compound & symmetry & system & theory & remark & result \\
\hline
ordered In0.8Ga0.2Te & R-3m, rhombohedral & Br-on-Te substitution (Br(Te)) (site 2 of 3), 6.67% Br substitution & PW91 & - & density of states within about 0.4 eV of the Fermi energy 0.462 states/eV per atom \\
Ir3Te4Se4 & P-1 & - & rev-vdW-DF2 & - & density of states within about 0.4 eV of the Fermi energy 0.339 states/eV per atom \\
BaPtSi3 & I4mm & K substituting for Ba, 1 in 5 & r2SCAN meta-GGA & - & density of states within about 0.4 eV of the Fermi energy 0.314 states/eV per atom \\
HfTa2Ge6 & C222, orthorhombic & neutral Ta vacancy defect (Vac(Ta)), 36-atom host supercell & LAK & - & density of states within about 0.4 eV of the Fermi energy 0.276 states/eV per atom \\
CoNiAl2 & Fm-3m, cubic & Fe-on-Co substitution (Fe(Co)), substituted fraction x = 1/8 & optB86b-vdW & - & density of states within about 0.4 eV of the Fermi energy 0.578 states/eV per atom; spin polarisation in the vicinity of the Fermi level -3.92 %; total spin magnetic moment of the cell 5.279 μB; largest single-site spin moment (m_max) 0.770 μB \\
delta-titanium dihydride & Fm-3m, cubic & O-on-H substitution (O(H)), substituted fraction x = 1/16 & vdW-DF2 & - & density of states within about 0.4 eV of the Fermi energy 0.485 states/eV per atom \\
MgCu2 & Fd-3m, cubic & Ag-on-Cu substitution (Ag(Cu)), substituted fraction x = 1/16 & r2SCAN meta-GGA & - & density of states within about 0.4 eV of the Fermi energy 0.365 states/eV per atom \\
WNbS3Te & P3m1, trigonal & Se-on-S substitution (Se(S)) (site 2 of 3), substituted fraction x = 1/12 & r2SCAN+D3(BJ)-ATM & doubtful & density of states within about 0.4 eV of the Fermi energy 0.509 states/eV per atom \\
InGa2SbAs2 & P3m1, trigonal & neutral Ga self-interstitial (Ga(i)), 24-atom host supercell & DFT-LDA & - & density of states within about 0.4 eV of the Fermi energy 0.126 states/eV per atom \\
PtPdSi & I-4m2, tetragonal & neutral Si vacancy defect (Vac(Si)), 24-atom host supercell & DFT (PBEsol) & - & density of states within about 0.4 eV of the Fermi energy 0.276 states/eV per atom \\
IrPt2PdSi4 & Pm & - & SCAN & - & density of states within about 0.4 eV of the Fermi energy 0.227 states/eV per atom \\
TaNb2N3 & Amm2, orthorhombic & - & DFT-LDA & - & density of states within about 0.4 eV of the Fermi energy 0.112 states/eV per atom \\
ordered Nb0.5Ta0.5VSe4 & P-1, triclinic & - & optB88-vdW & - & density of states within about 0.4 eV of the Fermi energy 0.580 states/eV per atom; spin polarisation in the vicinity of the Fermi level 51.27 %; largest single-site spin moment (m_max) 1.694 μB \\
HfZrTaSe6 & - & sheet & DFT (PBE) & - & density of states within about 0.4 eV of the Fermi energy 0.325 states/eV per atom \\
Mg6As3Bi & R-3m, rhombohedral & - & DFT (PBE) & - & density of states within about 0.4 eV of the Fermi energy 0.168 states/eV per atom \\
MnAsO3 & R3m, rhombohedral & - & rSCAN & - & density of states within about 0.4 eV of the Fermi energy 0.137 states/eV per atom; spin polarisation in the vicinity of the Fermi level 100 %; largest single-site spin moment (m_max) 3.803 μB \\
Ga4Sb3As & P-43m & - & DFT (PBEsol) & - & density of states within about 0.4 eV of the Fermi energy 0.040 states/eV per atom; G_VRH 32.77 GPa; polycrystalline Young's modulus (Hill) 82.03 GPa; GaAs–GaSb mixing energy (F-43m endmembers as reference) 21.44 meV per atom; Poisson's ratio ν_H in the Hill approximation 0.252; Vickers hardness H_V from an empirical formula 4.949 GPa \\
V3Co & Pm-3n & neutral V-on-Co antisite, 32-atom cell & DFT-LDA & - & density of states within about 0.4 eV of the Fermi energy 0.987 states/eV per atom \\
Mg16In2Al3Sn3 & P1, triclinic & middle pair & DFT (PBE) & - & density of states within about 0.4 eV of the Fermi energy 0.411 states/eV per atom \\
Sc2Nb2BC & Cm, monoclinic & - & DFT-LDA & - & density of states within about 0.4 eV of the Fermi energy 0.664 states/eV per atom \\
RuCuAl & Fmmm, orthorhombic & neutral Cu vacancy defect (Vac(Cu)), 24-atom host supercell & DFT (PBEsol) & - & density of states within about 0.4 eV of the Fermi energy 0.623 states/eV per atom \\
CoNiGe2 & Pmc2_1, orthorhombic & Li-on-Co substitution (Li(Co)), 25% Li substitution & DFT-LDA & - & density of states within about 0.4 eV of the Fermi energy 0.363 states/eV per atom \\
ordered Ta1.5Nb1.5Ga2 & Amm2, orthorhombic & - & DFT (PBEsol) & - & density of states within about 0.4 eV of the Fermi energy 0.400 states/eV per atom \\
ullmannite-type NiSbSe & - & neutral antisite Ni on the Se sublattice (Ni(Se)), 24-atom host supercell & DFT (PBE) & - & density of states within about 0.4 eV of the Fermi energy 0.536 states/eV per atom \\
Rh3IrO8 & C2/m, monoclinic & Al-on-Rh substitution (Al(Rh)) (site 1 of 2), substituted fraction x = 1/6 & r2SCAN meta-GGA & - & density of states within about 0.4 eV of the Fermi energy 0.505 states/eV per atom \\
Hf2Si & I4/mcm & neutral H interstitial, 24-atom cell & DFT-LDA & - & density of states within about 0.4 eV of the Fermi energy 0.408 states/eV per atom \\
ordered SnSSe0.5Te0.5 & P3m1, trigonal & Bi-on-Sn substitution (Bi(Sn)) (next to 3 Se and 3 Te), 25% Bi-doped, at a (0001) biaxial strain of -0.75% (ordered structure's axes) & revPBE+D3(BJ) & - & density of states within about 0.4 eV of the Fermi energy 0.315 states/eV per atom \\
Hf3CN2 & P2/m, monoclinic & B-on-N substitution (B(N)) (site 2 of 3), substituted fraction x = 1/8 & r2SCAN meta-GGA & - & density of states within about 0.4 eV of the Fermi energy 0.218 states/eV per atom \\
ordered Si2.5Ge1.5C & Cm, monoclinic & B-on-Si substitution (B(Si)) (site 2 of 5), substituted fraction x = 1/15 & DFT (PBE) & - & density of states within about 0.4 eV of the Fermi energy 0.190 states/eV per atom \\
CaGa & Cmcm, orthorhombic & Sn-on-Ga substitution (Sn(Ga)), 8.33% Sn substitution & DFT (PBEsol) & - & density of states within about 0.4 eV of the Fermi energy 0.516 states/eV per atom \\
PtSn4 & Ccce & Pd substituting for Pt, 25% Pd & DFT (PBEsol) & - & density of states within about 0.4 eV of the Fermi energy 0.391 states/eV per atom \\
ordered Zr0.2Ti0.8N & Immm, orthorhombic & - & DFT-LDA & - & density of states within about 0.4 eV of the Fermi energy 0.424 states/eV per atom \\